Simulation summary

PBEsol gives a nanosheet of HfZrP2Cl2 (remark: doubtful) a hole mass (harmonic mean over directions) of 1.100 m_e.
LDA gives HfO2 (space group Pca21) (+3% biaxial strain in the (001) plane) (remark: doubtful) a hole mass (harmonic mean over directions) of 1.963 m_e.
LAK predicts that the zirconium platinum sulfide ZrPtS4 (space group P2/m, monoclinic) has a hole mass (harmonic mean over directions) of 0.567 m_e.
PBE+D3(BJ) predicts that Ga2SeS (space group P-6m2, hexagonal) (-2.4% [1-100] uniaxial strain) has a hole mass (harmonic mean over directions) of 0.309 m_e, an energy relative to the unstrained cell of 4.090 meV/atom and a uniaxial stress, positive in tension of -2.285 GPa.